Simulation summary

α-cristobalite SiO2(101) with 4.9 single silanols per nm², reaction O-H* + BCl3 + NMe3 → O-BCl2* + NMe3·HCl (first ligand exchange), 1.63 nm² cell / transition-state theory on HSE06-D3(BJ)//r2SCAN+rVV10 with a CCSD(T) cluster correction (remark: r2SCAN+rVV10 missed its lab check on barriers; a higher saddle may lie on the way; other bonds change too) / log10 of the rate constant of crossing the barrier in s⁻¹ (from the adsorbed state, 100 °C) 1.6 / log10 of the rate constant of crossing the barrier in s⁻¹ (from the adsorbed state, 200 °C) 4.3 / log10 of the rate constant of crossing the barrier in s⁻¹ (from the adsorbed state, 300 °C) 6.1 / log10 of the rate constant of crossing the barrier in s⁻¹ (from the adsorbed state, 400 °C) 7.4